DFT results

[r2SCAN meta-GGA] hafnium (Hf) [P63/mmc, hexagonal], Mo replacing Hf at the I_2 fault, (0001) plane,: nearest-neighbour distance of Mo at the site closest to the fault plane = 3.076 Å, shortest interatomic distance to Mo at a site far from the fault = 2.879 Å, relaxation volume at a bulk-like site far from the fault plane = -6.9 Å^3